MgScO(BO3) (Pnma): theory against experiment

### Density
| source | value | notes |
|---|---|---|
| r2SCAN+rVV10 | 3.39 g/cm³ | calculated |
| r2SCAN | 3.35 g/cm³ | calculated |
| measured | 3.325 g/cm³ | warwickite, X-ray diffraction |